At the PBEsol level, Cu2InAlO4 (space group Imm2) (-3% biaxial strain in the (100) plane) (remark: doubtful) shows a reciprocal of the direction-averaged inverse hole effective mass of 2.569 m_e.